Simulation summary

1. a Ga vacancy with added 2 H near the interface of Al2O3 on GaN(0001), 3.4 Å into the GaN from interface 1, the Ga face, (0001), of GaN against Al2O3: r2SCAN (remark: one site in one model; not checked against measurements) binding energy (positive if bound) relative to 2 separate atoms of interstitial H 5.1 Å into the GaN (Fermi level at the CBM of GaN) 7.01 eV